compound & space group & experiment & functional & longitudinal speed of sound in a polycrystal [km/s] & transverse speed of sound in a polycrystal [km/s] & elastic Debye temperature [K] \\
\hline
cubic boron monoarsenide & F$\bar{4}$3m, cubic & Debye temperature = 800 K (zincblende) & PET-OMat-S (machine-learned potential) & 7.502 & 4.838 & 656.3 \\
Zr4O4Te3S & R3 & - & PBE & 5.016 & 2.439 & 310.7 \\